First-principles data

tetragonal GaInNa2Se4(100) (space group I-4) (d_slab = 6.7 Å) was studied in BEEF-vdW, where its IP equals 5.56 eV.